crystal & case & functional & remark & non-dissociative adsorption energy (negative if bound) [eV] \\
\hline
clean W(110) & tris(dimethylamino)silane adsorbed on a full inhibitor layer of aniline (bound by aniline → C6H6N* + ½ H2; 2.0 per nm²), 1.48 nm² surface unit cell & optB88-vdW//r2SCAN+rVV10 & not checked against measurements; its electronic state is in doubt & -1.08 \\
non-crystalline Al2O3 with 7.2 surface OH groups per square nanometer & MoO2Cl2 adsorbed on a full inhibitor layer of butyltrihydroxysilane (bound by Si(nBu)(OH)3 + OH* → SiC4H11O3* + H2O; 3.6 per nm²), 1.11 nm² surface unit cell & optB88-vdW//r2SCAN+rVV10 & not checked against measurements; includes a rearrangement of the surface; one patch of a glass that a learned potential made; the slab has a lower form & -0.71 \\
clean Mo(110) & MoO2Cl2 adsorbed on a full inhibitor layer of trimethoxy(propyl)silane (bound by Si(nPr)(OMe)3 → SiC5H13O2* + CH2O* + ½ H2; 2.0 per nm²), 1.54 nm² surface unit cell & rev-vdW-DF2//r2SCAN+rVV10 & not checked against measurements; it binds more strongly between the inhibitors; the adsorbed precursor is ionized, so this holds only at about one per cell & -0.94 \\
amorphous Si3N4 surface with 4.3 NH2 nm⁻² and 4.3 NH nm⁻² & MoO2Cl2 adsorbed on a full inhibitor layer of butylamine (bound by BuNH2 → C4H11N*; 1.7 per nm²), less one molecule per cell,, 1.16 nm² surface unit cell & r2SCAN+rVV10 & not checked against measurements; one patch of a glass that a learned potential made; the slab has a lower form & -1.69 \\
dried a-SiO2 substrate with strained Si exposed at the surface and free OH at 1.4 groups/nm² & Si3H8 adsorbed, 1.45 nm² surface unit cell & r2SCAN+rVV10 & not checked against measurements; one patch of a glass that a learned potential made; the slab has a lower form & -0.57 \\
TiN(111), with a full layer of O in the places of the next N, and H on one O in three & bis(dimethylamino)dimethylsilane adsorbed, 0.93 nm² cell & r2SCAN+rVV10 & not checked against measurements & -1.20 \\
non-crystalline HfO2 with 6.7 surface OH groups per square nanometer & tetrakis(ethylmethylamido)hafnium adsorbed, 1.19 nm² surface unit cell & rev-vdW-DF2//r2SCAN+rVV10 & not checked against measurements; a lower, reacted state exists; crowded by its periodic images; includes a rearrangement of the surface; one patch of a glass that a learned potential made & -1.80 \\
clean Cu(111) & bis(cyclopentadienyl)ruthenium adsorbed on a full inhibitor layer of acetic acid (bound by AcOH → C2H3O2* + ½ H2; 6.7 per nm²), less one molecule per cell,, 1.48 nm² surface unit cell & r2SCAN+rVV10 & not checked against measurements & -0.64 \\
clean Ru(0001) & (benzene)(1,3-cyclohexadiene)ruthenium adsorbed on a full inhibitor layer of (dimethylamino)trimethylsilane (bound by SiMe3(NMe2) → SiC5H14N* + ½ H2; 1.9 per nm²), less one molecule per cell,, 1.57 nm² surface unit cell & rev-vdW-DF2//r2SCAN+rVV10 & not checked against measurements & -1.58 \\
AlN(0001) with its topmost Al atoms 75% NH2-capped and 25% NH3-capped, following MoCl5 chemisorption via N-H* + MoCl5 → N-MoCl4* + HCl & H2 adsorbed, 1.00 nm² surface unit cell & HSE06-D3(BJ)//r2SCAN+rVV10 & not checked against measurements; the polar slab has an unscreened field; the precursor's own reaction is doubtful & -0.02 \\